Computed values

Crystal, System, Theory, Remark, Result
non-crystalline HfO₂ with an areal fluorine density of 6.7 atoms nm⁻², "reaction Mo(CO)6 → Mo(CO)5* + CO, surface cell area 1.19 nm²", HSE06-D3(BJ)//r2SCAN+rVV10, not checked against measurements; one patch of a glass that a learned potential made; the slab has a lower form, "reaction energy to the adsorbed products, relative to the separated reactants 0.07 eV; ΔEr for non-interacting reactants going to non-interacting products 0.44 eV; reaction energy from the separated reactants to the separated products, with the surface annealed 0.23 eV; product desorption energy 0.37 eV"
clean (100) surface of TiN, "reaction [C4H9S]* + Ru(EtCp)(NC4H4) → EtCp* + [C4H9S]Ru(NC4H4) (Ru(EtCp)(NC4H4) = (ethylcyclopentadienyl)(pyrrolyl)ruthenium) at a full inhibitor layer of butanethiol (bound by BuSH → C4H9S* + ½ H2; 5.6 per nm²), less one molecule per cell,, surface cell area 1.78 nm²", rev-vdW-DF2//r2SCAN+rVV10, "not checked against measurements; from a constrained structure, not a true saddle; its electronic state is in doubt; the reference layer relaxed to a lower form", ΔE‡ relative to the separated reactants 4.23 eV; activation energy Ea referenced to the adsorbed state 4.71 eV
"methylated amorphous SiO2 (a model of SiOCH), with 2.8 Si-CH3 and 1.4 OH per nm²", "bis(1-dimethylamino-2-propoxo)nickel adsorbed on a full inhibitor layer of (dimethylamino)trimethylsilane (bound by SiMe3(NMe2) + H* → SiC3H9* + C2H7N; 0.7 per nm²), 1.45 nm² cell, gas at 10 Pa", transition-state theory on rev-vdW-DF2//r2SCAN+rVV10, not checked against measurements; one patch of a glass that a learned potential made; the slab may have a lower form; with estimated vibrations, "log10 of the equilibrium site occupancy (fraction of sites) by the intact molecule at 250 °C, neglecting reactions -8.3"